surface step CH3C* + O* → CH2C* + OH* on the (0001) face of cobalt
functional: harmonic transition-state theory on rev-vdW-DF2
remark: this method missed its lab check on barriers
log10(kf/s⁻¹) at 200 °C, per site at unit coverages: -0.1
log10(kf/s⁻¹) at 300 °C, per site at unit coverages: 2.1
log10(kf/s⁻¹) at 400 °C, per site at unit coverages: 3.7
log10 of the reverse rate constant in s⁻¹ at 300 °C, per site at unit coverages: 6.5

one Br atom on free-standing monolayer h-BN with a divacancy, where it lands
functional: HSE06-D3(BJ) on r²SCAN+rVV10 geometries
remark: bonds of the sheet break open
total spin magnetic moment: 1 Bohr magnetons
theoretical electronic bandgap at the Gamma point (periodic sheet, 70 atoms): 2.68 eV

amorphous SiOCN with 11 at.% H (Si40O40N18C10H14 model), one CH4 molecule, at one cell's lowest site, centred 2.76 Å from the nearest atom of the undisturbed glass, closest contact H to H 2.38 Å, at rest
functional: r²SCAN+rVV10
remark: the glass is a bond-switching model
harmonic vibrational frequency of the guest's 7th highest mode with the glass atoms frozen: 1320 cm^-1
harmonic vibrational frequency of the guest's 8th highest mode with the glass atoms frozen: 1310 cm^-1
harmonic vibrational frequency of the guest's 9th highest mode with the glass atoms frozen: 1300 cm^-1
harmonic vibrational frequency of the guest's 10th highest mode with the glass atoms frozen: 240 cm^-1
harmonic vibrational frequency of the guest's 11th highest mode with the glass atoms frozen: 200 cm^-1
harmonic vibrational frequency of the guest's 12th highest mode with the glass atoms frozen: 160 cm^-1

clean C54-TiSi2(001) slab, N atom (in N2; bonded to N, and to Ti of the surface) of reacted N2O (split into N2 (on Ti) and O (on Si and Ti)), coverage 0.64 per nm²
functional: r²SCAN+rVV10
remark: the thin slab distorts; the surface is metastable, as it has a lower form; other products may be lower
r(N-N): 1.11 Å
N(adsorbate)-Ti(surface) bond distance: 2.13 Å
height above the topmost non-hydrogen atom of the adsorbate-free surface: 2.1 Å